DFT results

Within PET-OMat-S (machine-learned potential), Ba2Ni2In in R-3m (2 GPa) is found to have a lowest optical phonon at the zone centre (negative if imaginary) of 34.07 cm⁻¹.
Within r²SCAN, Sc5Ru in C2/m is found to have a lowest optical phonon at the zone centre (negative if imaginary) of 109.8 cm⁻¹.
Within r²SCAN, Ag2HfWO6 in R-3 (constrained to the Na2HfWO6 lattice) is found to have a lowest optical phonon at the zone centre (negative if imaginary) of 77.29 cm⁻¹, a mean electronic relative permittivity of 6.205, a long-wavelength refractive index (mean over directions) of 2.491 and a birefringence (extraordinary less ordinary index) of -0.028.
Within r²SCAN, Sc4S in R-3m (1 GPa) is found to have a lowest optical phonon at the zone centre (negative if imaginary) of 83.59 cm⁻¹.